First-principles data

PBEsol ΔSCF on r2SCAN+rVV10 geometries run on clean α-Al2O3(0001), surface Al atom (bonded to 3 O, and to F of the adsorbate; 0.2 Å above the adsorbate-free surface's top heavy atom) beside intact adsorbed CF3COOH, surface coverage 0.73 nm⁻² (remark: its lab check passed, but had no case like this; its calibration, in a metal, may not carry over; at best metastable, as a reacted form is lower; a bond of the surface opens) finished: Al 2p3/2 BE (vs. E_vac of the adsorbate-free surface, one-point calibration to experiment) = 78.84 eV